Calculated properties

Calculations on Mo((CH3)3CN)2Cl2* → Mo((CH3)3CN)Cl2* + (CH3)3CN* over Mo(110) at 11.4 preadsorbed Si per nm² (1.75 nm² surface supercell) with RPBE//rev-vdW-DF2 (remark: the barrier may be too high, as the path starts above the reactants' lowest state; the surface itself rearranges) yield an ETS relative to the gas-phase reactant of 1.27 eV.

With RPBE//rev-vdW-DF2, we obtain for N2H4* dissociation to 2 NH2* on Ir(111) with 1.9 ethylcyclopentadienyl (EtCp) per nm² (1.61 nm² surface supercell) (remark: any barrier to entering the layer is left out) an ETS relative to the gas-phase reactant of -0.02 eV.

Calculations on (CH3)3CNH2* → CH3C(CH2)(CH3)NH2* + H* on Ru(0001) already carrying 7.9 × 10¹⁴ CO/cm² (1.02 nm² surface supercell) with optB88-vdW//rev-vdW-DF2 (remark: the same calculation in rev-vdW-DF2 missed its lab check on clean surfaces' barriers; any barrier to entering the layer is left out) yield an ETS relative to the gas-phase reactant of -1.09 eV.

With rev-vdW-DF2, we obtain for the reaction CH3CH2OH* → CH3CHOH* + H* on Rh(111) precovered with 3.0 PF3 per nm² (1.01 nm² cell) (remark: this method missed its lab check on clean surfaces' barriers; any barrier to entering the layer is left out) an ETS relative to the gas-phase reactant of -0.24 eV.